Formula & Case & Method & Remark & Result \\
\hline
gaseous SiMe(OH)3 & name: trihydroxy(methyl)silane & binary-encounter-Bethe (BEB) theory on Hartree-Fock orbitals with an ωB97M-V threshold & this method missed its lab check & peak electron-impact total ionization cross section (TICS) 10.3 Å² \\
gaseous ScCl2(OtBu) & name: (tert-butoxo)dichloroscandium & binary-encounter-Bethe (BEB) theory on G0W0 levels//ωB97X-D3(BJ) & not checked against measurements & peak electron-impact total ionization cross section (TICS) 23.4 Å²; E(σ_max) for electron-impact ionization 74 eV \\
gaseous AlCl(SH) & name: chloro(sulfanyl)aluminium & binary-encounter-Bethe (BEB) theory on Hartree-Fock orbitals with an ωB97M-V threshold & this method missed its lab check & peak electron-impact total ionization cross section (TICS) 10.3 Å² \\
gaseous Sn(vinyl)2 & name: divinyltin & binary-encounter-Bethe (BEB) theory on Hartree-Fock orbitals with an ωB97M-V threshold & this method missed its lab check & peak electron-impact total ionization cross section (TICS) 14.4 Å² \\
gaseous TiCp(NH2) & name: amido(cyclopentadienyl)titanium & binary-encounter-Bethe (BEB) theory on G0W0 levels//ωB97X-D3(BJ) & not checked against measurements & peak electron-impact total ionization cross section (TICS) 19.8 Å²; E(σ_max) for electron-impact ionization 72 eV \\
gaseous NiOI & name: iodooxonickel & binary-encounter-Bethe (BEB) theory on G0W0 levels//ωB97X-D3(BJ) & not checked against measurements & peak electron-impact total ionization cross section (TICS) 9.96 Å²; E(σ_max) for electron-impact ionization 72 eV \\
gaseous Nb(tBu)Cl4 & name: (tert-butyl)tetrachloroniobium & binary-encounter-Bethe (BEB) theory on Hartree-Fock orbitals with an ωB97M-V threshold & not checked against measurements & peak electron-impact total ionization cross section (TICS) 25.9 Å²; E(σ_max) for electron-impact ionization 74 eV \\
gaseous AlF2(NH2) & name: amidodifluoroaluminium & binary-encounter-Bethe (BEB) theory on Hartree-Fock orbitals with an ωB97M-V threshold & this method missed its lab check & peak electron-impact total ionization cross section (TICS) 6.41 Å² \\
gaseous GeMe2(OMe) & name: methoxodimethylgermanium & binary-encounter-Bethe (BEB) theory on G0W0 levels//ωB97X-D3(BJ) & this method missed its lab check & peak electron-impact total ionization cross section (TICS) 15.1 Å² \\
gaseous OsO4 & name: osmium tetroxide & binary-encounter-Bethe (BEB) theory on G0W0 levels//ωB97X-D3(BJ) & not checked against measurements & peak electron-impact total ionization cross section (TICS) 9.98 Å²; E(σ_max) for electron-impact ionization 98 eV \\
gaseous InF(OH) & name: fluoro(hydroxo)indium & binary-encounter-Bethe (BEB) theory on Hartree-Fock orbitals with an ωB97M-V threshold & this method missed its lab check & peak electron-impact total ionization cross section (TICS) 6.47 Å² \\
gaseous GeFI & name: fluoroiodogermylene & binary-encounter-Bethe (BEB) theory on G0W0 levels//ωB97X-D3(BJ) & this method missed its lab check & peak electron-impact total ionization cross section (TICS) 9.86 Å² \\
gaseous Al(tBu) & name: (tert-butyl)aluminium & binary-encounter-Bethe (BEB) theory on Hartree-Fock orbitals with an ωB97M-V threshold & this method missed its lab check & peak electron-impact total ionization cross section (TICS) 14.9 Å² \\
gaseous GaH2(NMe3) & name: dihydrido(trimethylamine)gallium & binary-encounter-Bethe (BEB) theory on Hartree-Fock orbitals with an ωB97M-V threshold & this method missed its lab check & peak electron-impact total ionization cross section (TICS) 14.3 Å² \\
gaseous BH(OMe)2 & name: dimethoxyborane & binary-encounter-Bethe (BEB) theory on G0W0 levels//ωB97X-D3(BJ) & this method missed its lab check & peak electron-impact total ionization cross section (TICS) 11.3 Å² \\
gaseous SnHEt & name: ethylhydridotin & binary-encounter-Bethe (BEB) theory on G0W0 levels//ωB97X-D3(BJ) & this method missed its lab check & peak electron-impact total ionization cross section (TICS) 11.6 Å² \\
gaseous AlH2I & name: dihydridoiodoaluminium & binary-encounter-Bethe (BEB) theory on Hartree-Fock orbitals with an ωB97M-V threshold & this method missed its lab check & peak electron-impact total ionization cross section (TICS) 9.31 Å² \\
gaseous SiCl2(NiPr2) & name: dichloro(diisopropylamido)silicon & binary-encounter-Bethe (BEB) theory on Hartree-Fock orbitals with an ωB97M-V threshold & this method missed its lab check & peak electron-impact total ionization cross section (TICS) 26.1 Å² \\
gaseous ScCl2 & name: scandium dichloride & binary-encounter-Bethe (BEB) theory on G0W0 levels//ωB97X-D3(BJ) & not checked against measurements & peak electron-impact total ionization cross section (TICS) 11.3 Å²; E(σ_max) for electron-impact ionization 66 eV \\
gaseous AlH(nPr) & name: hydrido(propyl)aluminium & binary-encounter-Bethe (BEB) theory on G0W0 levels//ωB97X-D3(BJ) & this method missed its lab check & peak electron-impact total ionization cross section (TICS) 13.2 Å² \\
gaseous OsH2 & name: osmium dihydride & binary-encounter-Bethe (BEB) theory on G0W0 levels//ωB97X-D3(BJ) & not checked against measurements & peak electron-impact total ionization cross section (TICS) 8.87 Å²; E(σ_max) for electron-impact ionization 62 eV \\
gaseous Sr(O2CH)2 & name: bis(formato)strontium & binary-encounter-Bethe (BEB) theory on Hartree-Fock orbitals with an ωB97M-V threshold & this method missed its lab check & peak electron-impact total ionization cross section (TICS) 11.5 Å² \\
gaseous SeO2(OH)2 & name: dihydroxodioxoselenium & binary-encounter-Bethe (BEB) theory on G0W0 levels//ωB97X-D3(BJ) & this method missed its lab check & peak electron-impact total ionization cross section (TICS) 9.77 Å² \\
gaseous WO(OH)2 & name: dihydroxooxotungsten & binary-encounter-Bethe (BEB) theory on G0W0 levels//ωB97X-D3(BJ) & not checked against measurements & peak electron-impact total ionization cross section (TICS) 10.9 Å²; E(σ_max) for electron-impact ionization 82 eV \\